DFT results

α-cristobalite SiO2(101) with 4.9 single silanols per nm², band of the antisymmetric Si-O stretch of O bonded to two Si (one mode per cell) at the reacting site before the step O-SiMe3* + SiH2Cl2 → O-SiH2Cl* + SiMe3Cl (earlier: SiMe3(NMe2) binds at O-H and loses NMe2 as HNMe2), 1.6 nm² cell
functional: PBEsol
remark: not checked against measurements; rough, from few k-points
IR intensity per cell summed over both in-plane directions: 14 km/mol

amorphous HfO2 with 6.7 OH per nm², band of the antisymmetric deformation of CH3 bonded to Si (6 modes per cell) at the reacting site after the step O-H* + SiMe3(NMe2) → O-SiMe3* + HNMe2, 1.2 nm² cell
functional: PBEsol
remark: not checked against measurements; one small patch, and a learned potential made the glass; the product may have lower forms
IR intensity per cell with the field normal to the surface: 8.7 km/mol

H-passivated Si(100)-2×1 surface made up of H–Si–Si–H dimers, band of the bend of SiH bonded to three Si (2 modes per cell) at the reacting site before the step Si-H* + HfCl4 → Si-HfCl3* + HCl, slab model with a cell area of 1.2 nm²
functional: PBEsol
remark: not checked against measurements
IR intensity per cell with the field normal to the surface: 0.1 km/mol

hydroxylated (0001) surface of hexagonal La₂O₃ with 10.0 OH groups per square nanometer, band of the bend of OH bonded to three La (the 3rd highest in wavenumber of 4 such; 2 modes per cell) at the reacting site before the step O-H* + HfCl4 → O-HfCl3* + HCl, slab model with a cell area of 1.2 nm²
functional: rev-vdW-DF2
remark: not checked against measurements; one of several forms of this termination
IR intensity per cell with the field normal to the surface: 8.2 km/mol

bare Ru(0001), band of the C-H stretch of CH3 bonded to N (the lower in wavenumber of 2 such; 2 modes per cell) at the reacting site before the step NMe2* → NMe* + CH3* (earlier: NMe2 is adsorbed alone), 1.0 nm² cell
functional: r2SCAN+rVV10
remark: not checked against measurements
IR intensity per cell with the field normal to the surface: 18 km/mol

bare Ir(111), band of the antisymmetric Pt-C stretch of CH3 bonded to Pt (one mode per cell) at the reacting site after the step Pt(MeCp)Me3 → Pt(MeCp)Me2* + Me*, 1.0 nm² cell
functional: r2SCAN+rVV10
remark: not checked against measurements; other bonds also changed, which the equation doesn't show; the product may have lower forms
IR intensity per cell with the field normal to the surface: 0.1 km/mol

β-Si₃N₄(0001) surface terminated with 6.0 NH₂ and 6.0 NH per nm², band of the rock of CH3 bonded to Si (the 2nd highest in wavenumber of 3 such; one mode per cell) at the reacting site after the step N-H* + SiMe3Cl → N-SiMe2Cl* + CH4, slab model with a cell area of 1.5 nm²
functional: PBEsol
remark: not checked against measurements; the product may have lower forms; rough, from few k-points
IR intensity per cell summed over both in-plane directions: 62 km/mol

θ-TaN(0001), with a full layer of NH in the places of the next N, band of the bend of NH bonded to three Ta (mixed with the symmetric Ta-N stretch of NH bonded to three Ta; the 2nd highest in wavenumber of 3 such; 10 modes per cell), slab model with a cell area of 0.9 nm²
functional: PBEsol
remark: not checked against measurements; this method's intensities are noisy here, and weak ones by twofold or more; an idealized termination
IR intensity per cell with the field normal to the surface: 0.0 km/mol

hydroxylated α-Al₂O₃(0001) surface with 15.3 bridging OH groups per nm², band of the bend of OH bonded to two Al (the highest in wavenumber of 3 such; one mode per cell) at the reacting site after the step O-SiMe3* + TiCl4 → O-TiCl3* + SiMe3Cl (earlier: SiMe3(NMe2) binds at O-H and loses NMe2 as HNMe2), slab model with a cell area of 1.4 nm²
functional: PBEsol
remark: not checked against measurements; the product may have lower forms
IR intensity per cell with the field normal to the surface: 23 km/mol

pristine Al(111), band of the C-O stretch of CO bonded to Mo (the higher in wavenumber of 2 such; one mode per cell) at the reacting site after the step Mo(CO)6 → Mo(CO)5* + CO*, slab model with a cell area of 1.1 nm²
functional: rev-vdW-DF2
remark: not checked against measurements; the product may have lower forms
IR intensity per cell with the field normal to the surface: 810 km/mol

bare Ge(100), with buckled dimers (p(2×2)), band of the rock of CH3 bonded to N (mixed with the rock of CH3 bonded to C; the lower in wavenumber of 2 such; 4 modes per cell) at the reacting site after the step Hf(NEtMe)4 → Hf(NEtMe)3* + NEtMe*, 1.3 nm² cell
functional: PBEsol
remark: not checked against measurements; another conformer than in r2SCAN+rVV10; the product may have lower forms; rough, from few k-points
IR intensity per cell summed over both in-plane directions: 95 km/mol

a-InGaZnO₄ terminated by OH at an areal density of 6.9 nm⁻², band of the Ga-O stretch of OH bonded to Ga (mixed with the bend of OH bonded to two Zn; the lower in wavenumber of 2 such; one mode per cell) at the reacting site before the step O-HfCl3* + H2O → O-HfCl2(OH)* + HCl (earlier: HfCl4 binds at O-H and loses Cl as HCl), slab model with a cell area of 1.2 nm²
functional: r2SCAN+rVV10
remark: not checked against measurements; one small patch, and a learned potential made the glass; other bonds also changed, which the equation doesn't show
IR intensity per cell with the field normal to the surface: 24 km/mol